{"formula": "Y2Au2SO3", "sg": "No. 6", "xc": "DFT-r2SCAN", "remark": "doubtful: the cell and its end members may not have kept one structure", "energy of mixing from YAuO2 and YAuS2 in the R-3m structure [meV/atom]": 92.33}
{"formula": "YAuSO", "sg": "Cm", "xc": "DFT (LDA)", "remark": "doubtful: it includes the strain energy of another functional's geometry", "energy of mixing from YAuO2 and YAuS2 in the R-3m structure [meV/atom]": 13.96}